First-principles data

compound; space group; system; method; electron work function [eV]
(100)-oriented LaPt2Ge surface; Pnma; 7.6 Å thick film; HSE06; 4.5
(11-20)-oriented BaSrIrGa surface; R3m; 6.5 Å thick film; HSEsol+SOC; 2.7
(101)-oriented Ti4RuPd surface; P4/mmm; 8.7 Å thick film; MVS; 3.3
(10-10)-oriented TiRuP surface; P-62m; 10.7 Å thick film; HSE06; 3.9